| formula | space group | system | theory | remark | E_vac − E_F [eV] | expt. |
|---|---|---|---|---|---|---|
| TiGeSi | F222, orthorhombic | (110) surface plane, 8.4 Å thin film | PBEsol | - | 4.1 | - |
| WVS4 | C2/m | sheet, 1 layer | r2SCAN+D3(BJ)-ATM | - | 6.0 | - |
| cobalt zirconium silicide (Co2ZrSi2) | I4/mmm, tetragonal | (100) surface plane, 7.4 Å thin film | revPBE | - | 4.4 | - |
| Ni2B (dinickel boride) | I4/mcm, tetragonal | (101) surface plane, 4.8 Å thin film | vdW-DF2 | - | 5.0 | - |
| cobalt nickel silicide (Co2NiSi6) | I4/mmm, tetragonal | (100) surface plane, 7.5 Å thin film | PBEsol | - | 5.1 | - |
| Co-Ag-Cu compound CoAgCu | P3m1, trigonal | (11-20) surface plane, 5.3 Å thin film | PBEsol | not the ground state | 4.4 | - |
| Cu-Sn compound Cu3Sn | P63/mmc, hexagonal | (0001) surface plane, 6.3 Å thin film | LDA | doubtful: the k-mesh, or the interpolation on it, may be too coarse | 4.8 | - |
| SnGeH | - | sheet, with Cl for the outermost H | PBE | doubtful | 6.2 | - |
| NaZnSb (sodium zinc antimonide) | P4/nmm, tetragonal | (100) surface plane, 11.0 Å thin film | PBEsol | - | 3.6 | - |
| Au-Ag compound Au2Ag | Immm, orthorhombic | (010) surface plane, 4.1 Å thin film | PW91 | - | 4.8 | - |
| CuFeCl4 | C2/m | sheet, 1 layer | rev-vdW-DF2 | - | 6.4 | - |
| cadmium zinc oxide (CdZnO2) | Pmn21, orthorhombic | (010) surface plane, 18.3 Å thin film | r²SCAN | - | 5.5 | - |
| TiCr2Si6 | C222 | (001) surface, 19.0 Å film | LDA | doubtful | 4.7 | - |
| Mo-Ni compound MoNi | P4/mmm, tetragonal | (101) surface plane, 6.4 Å thin film | PBEsol | - | 5.0 | - |
| B33 HfNi | Cmcm | (001) surface, 8.1 Å film | PBE | - | 4.0 | - |
| Sb2S3 (antimony sulfide) | - | substitutional I on the S site (I_S) (6-fold site) in a sheet, with 8.33% iodine and -0.5% equibiaxial strain in the sheet plane | PBEsol | - | 4.6 | - |
| Ni-Fe compound NiFe | P-6m2, hexagonal | (11-20) surface plane, 8.8 Å thin film | vdW-DF-cx | - | 4.0 | - |
| Fe3Sn | P63/mmc | (0001) surface, 6.4 Å film | PBEsol | - | 4.7 | - |
| layered LiMoO2 | R-3m, rhombohedral | (11-20) surface plane, 4.1 Å thin film | revPBE | - | 2.7 | - |
| Mo2N (dimolybdenum nitride) | R-3m, rhombohedral | (11-20) surface plane, 4.4 Å thin film | PBEsol | - | 4.1 | Mo2N (phase not stated): work function 5.33 eV |
| zirconium titanium nitride (ZrTi7N4) | Amm2, orthorhombic | (010) surface plane, 7.0 Å thin film | r²SCAN | - | 3.6 | - |
| Os2P2NCl | Pc, monoclinic | (010) surface plane, 16.8 Å thin film | PBE | - | 5.2 | - |
| LaSe (lanthanum monoselenide) | - | film, in (110) orientation,, ca. 8 Å thick, outermost lanthanum exchanged for yttrium | optB88-vdW | - | 3.3 | - |
| Ni-Pd compound NiPd | - | film, in (110) orientation,, slab thickness ca. 8 Å, Miller indices {100} referred to the underlying cubic lattice | PBEsol | - | 5.1 | - |